First-principles data

We ran r2SCAN on Mo3 O16 W1 Zr2 (space group P1) (-0.5% biaxial strain in the (001) plane) and found that its electron band mass is 1.81 m0. When Ag1 C2 Li1 (space group P6̄m2) (+3% biaxial strain in the (0001) plane) is calculated with HSE06, the theoretical electronic band gap is 2.68 eV. When O1 Ti6 (space group P3̄1c) (+2% biaxial strain in the (0001) plane) is calculated with SCAN, the mean density of states in a window of roughly ±0.4 eV centred on EF is 0.804 states/eV per atom. When Ni1 Pt2 Zn1 (space group Pmmm) (no spin) is calculated with LAK, the mean density of states in a window of roughly ±0.4 eV centred on EF is 1.122 states/eV per atom. When PuRhGa (space group P-62m) is calculated with HSE06 (remark: not the ground state), the theoretical electronic band gap is 0.00 eV. When Mo3RuCN (space group Imm2) (+1% uniaxial strain along [100], other dimensions held) is calculated with r2SCAN, the energy difference ΔE with respect to the unstrained lattice is 2.063 meV/atom and the axial stress under uniaxial loading (tensile positive) is 5.590 GPa. We ran PBEsol on Cl10 Li1 Na1 Sn4 (space group I422) (at 6 GPa) and found that its V/N is 20.7 Å³ per atom. When Ba6 N6 O1 Re2 (space group R3̄) (-0.8% biaxial strain in the (0001) plane) is calculated with PET-OMat-S (machine-learned potential), the V/N is 22.7 Å³ per atom. We ran r2SCAN on Cu13 Pd2 (space group P1̄) (-1.5% biaxial strain in the (001) plane) and found that its distance from Cu to its farthest first-shell neighbor is 2.657 Å and its lattice strain perpendicular to the (001) planes is 2.002 %. When Ba1 Ca1 Cd1 Sb2 (space group Cmc2₁) is calculated with PBEsol, the E_form is -0.90 eV/atom. When Co3 Nb1 V2 (space group P4/mmm) is calculated with HSE06 (remark: doubtful: it relaxed to a cell whose proportions differ from the given one's by over 8%; without LO-TO splitting), the top zone-centre optical mode is 299 cm-1. We ran rev-vdW-DF2 on Cl6 Mn1 Rh1 (space group C2) (spins 120° spiral) and found that its maximum local spin moment is 3.647 Bohr magnetons and its ΔE vs. the calculation with initially parallel spins is 0.185 meV per Mn atom. When MoNi5Al4 (space group P4/mmm) (+1.5% biaxial strain in the (001) plane, other dimensions held) is calculated with HSE06, the mean density of states in a window of roughly ±0.2 eV centred on EF is 0.376 states/eV per atom. We ran HSE06 on Fe2 In1 N1 (space group P6₃/mmc) (remark: doubtful: it includes the strain energy of another functional's geometry) and found that its E_form is 0.42 eV/atom. When Br1 Co1 La1 Nb2 O7 (space group P4/mmm) is calculated with r2SCAN, the theoretical electronic band gap is 0.00 eV. We ran SevenNet-0 (machine-learned potential) on Cu1 Nb4 Rh1 W2 (space group R3̄m) and found that its E_form is -0.05 eV/atom.